Within r²SCAN, a sheet of HMnCl3 (space group P-1) (2 layers) (remark: not the ground state) is found to have a magnetic moment of 1.00 μB per atom. Within r2SCAN+rVV10, the (0 0 1) tetragonal Ni8Sb surface (space group I4/mmm) (7.2 Å film) (remark: doubtful) is found to have a magnetic moment of 0.51 μB per atom. Within GGA-PBEsol, the (0 1 0) orthorhombic Fe2CoNi3 surface (space group Cmmm) (5.2 Å film) is found to have a magnetic moment of 1.63 μB per atom. Within AM05, double perovskite La2FeCoO6 (space group R-3) is found to have a magnetic moment of 0.50 μB per atom. the (11-20) trigonal CoAl3 surface (space group P-3m1) (8.4 Å film) was studied in GGA-PBEsol, where its magnetic moment equals 0.14 μB per atom. the (1 0 0) tetragonal Hf4Fe surface (space group I4/m) (11.5 Å film) was studied in r2SCAN+rVV10, where its magnetic moment equals 0.13 μB per atom. orthorhombic Mn2FePtNi4 (space group Cmmm) was studied in GGA-PBEsol (remark: doubtful: it relaxed to a cell whose proportions differ from the given one's by over 8%), where its magnetic moment equals 1.34 μB per atom. Within GGA-PBEsol, a (010) film of Ba3Au4 (about 12 Å thick, with Ni for the outermost Au) is found to have a magnetic moment of 0.02 μB per atom. Within LDA, the (1 1 0) cubic PuRu surface (space group Pm-3m) (14.1 Å film) (remark: doubtful) is found to have a magnetic moment of 2.16 μB per atom. the (1 1 0) cubic ScCoCuIn surface (space group F-43m) (8.8 Å film) was studied in GGA-PBEsol, where its magnetic moment equals 0.00 μB per atom. the (1 0 0) ThCr2Si2-type TbFe2Ge2 surface (4.0 Å film) was studied in HSE06, where its magnetic moment equals 2.20 μB per atom. tetragonal SmScSi (space group I4/mmm) was studied in MVS, where its magnetic moment equals 1.98 μB per atom. the (1 0 0) tetragonal CrMnAl surface (space group I4mm) (5.7 Å film) was studied in r²SCAN (remark: doubtful: the cell's symmetry or starting geometry may have kept it from a lower structure), where its magnetic moment equals 0.18 μB per atom. orthorhombic NaCoF3 (space group Pnma) was studied in GGA-PBEsol (remark: not the ground state), where its magnetic moment equals 0.60 μB per atom. The (010) surface of AgCoF4 (space group Cmmm) (3.6 Å film) was studied in HSE06 (remark: not the ground state), where its magnetic moment equals 0.67 μB per atom. Within LDA, hexagonal VNi6Ge6 (space group P6/mmm) is found to have a magnetic moment of 0.16 μB per atom. Within r²SCAN, the (1 1 0) cubic MnRuIrGe surface (space group F-43m) (6.3 Å film) is found to have a magnetic moment of 0.91 μB per atom. The (0001) surface of MnIr2Al4 (space group R-3m) (13.4 Å film) was studied in PBEsol+SOC, where its magnetic moment equals 0.45 μB per atom. Within r2SCAN+rVV10, the (10-11) surface of FeNi6 (space group R-3) (8.2 Å film) is found to have a magnetic moment of 1.08 μB per atom. the (10-10) hexagonal UCoSn surface (space group P-62m) (12.0 Å film) was studied in GGA-PBEsol, where its magnetic moment equals 0.68 μB per atom. Within HISS, the (1 1 0) tetragonal FeRh2Al3 surface (space group P4/mmm) (6.2 Å film) is found to have a magnetic moment of 0.33 μB per atom. the (1 0 0) orthorhombic CaMn2NP surface (space group Cmcm) (7.1 Å film) was studied in GGA-PBEsol, where its magnetic moment equals 0.62 μB per atom. Within N12, the (1 0 0) monoclinic Mn3Ga2Al2 surface (space group C2/m) (12.1 Å film) is found to have a magnetic moment of 1.03 μB per atom. The (110) surface of Mn2NiAl3 (space group P4/mmm) (3.9 Å film) was studied in r²SCAN, where its magnetic moment equals 1.30 μB per atom. orthorhombic Ta2WVS8 (space group Pmm2) was studied in HSE06+D3(BJ), where its magnetic moment equals 0.20 μB per atom. CoCu2 (space group P2/m) was studied in GGA-PBEsol, where its magnetic moment equals 0.54 μB per atom. Within GGA-PBEsol, the (0 0 1) tetragonal Mn2Fe2Co3 surface (space group I4/mmm) (9.9 Å film) is found to have a magnetic moment of 2.55 μB per atom. the (10-10) trigonal CdCo2F6 surface (space group P-31m) (4.5 Å film) was studied in GGA-PBEsol, where its magnetic moment equals 0.67 μB per atom. orthorhombic Ti2NbVO8 (space group Imm2) was studied in LDA, where its magnetic moment equals 0.17 μB per atom. the (1 0 0) orthorhombic CoVO4 surface (space group Cmcm) (8.1 Å film) was studied in r2SCAN+rVV10 (remark: doubtful), where its magnetic moment equals 0.22 μB per atom. Within PBEsol+SOC, the (100) surface of ErFe2B2 (space group I4/mmm) (3.6 Å film) is found to have a magnetic moment of 1.22 μB per atom. Within HLE16, a sheet of monoclinic PbMnBr4 (space group P2/m) (3 layers) is found to have a magnetic moment of 0.83 μB per atom.